Simulation summary

crystal  symmetry  case  theory  remark  result
KFeAlH6  P312  -  DFT (PBEsol)  -  lowest optical phonon at the zone centre (negative if imaginary) 83.24 cm⁻¹
Li3AcAs2  P-3m1  -  SevenNet-l3i5 (machine-learned potential)  -  energy of formation -0.96 eV per atom
NiAgCu2In2  P3m1  -  DFT (PBEsol)  -  energy of formation -0.01 eV per atom
TaMoPt8  Cmmm  -  EAM (force field)  without LO-TO splitting  top optical phonon 183 cm⁻¹
TiNi6Ge  P4/mmm  -  HSE06 hybrid DFT  -  calculated band gap 0.00 eV
C10H8N6  P21/c  +1.12% shear strain between [100] and [010]  rVV10  -  mean electron mass 3.30 electron masses
Mg2ScPt9  R-3m  -  MACE-MPA-0 (machine-learned potential)  -  energy of formation -0.52 eV per atom
GaNbO4  C2/m  -  HSE06+BSE  -  binding energy of the lowest direct exciton 1.017 eV; energy of the lowest bright exciton 4.781 eV; refractive index at 589 nm with excitons 2.147